{"formula": "SiH₄ on a distorted clean cubic TaN(100) surface", "case": "coverage 0.65 per nm², intact", "xc": "r2SCAN+rVV10", "remark": "distant slab atoms move, so it may depend on the cell's size; the thin slab distorts; the surface is metastable, as it has a lower form; at best metastable, as a reacted form is lower in r2SCAN+rVV10", "d_min(H_ads-Ta_surf) [Å]": 1.97, "d_min(Si_ads-N_surf) [Å]": 1.74, "largest change in Si-H bond length on adsorption [Å]": 0.217}